[DFT (r2SCAN)] Zr diffusion along the Σ13 (320)[001] symmetric tilt grain boundary in fcc Cu (remark: this method missed its lab check): migration barrier of the pair of substitutional Zr and a vacancy on Cu sites (along [001]) = 1.44 eV, migration barrier of the pair of substitutional Zr and a vacancy on Cu sites (along [2-30]) = 2.14 eV, migration barrier of the Zr interstitial or interstitialcy (along [001]) = 1.83 eV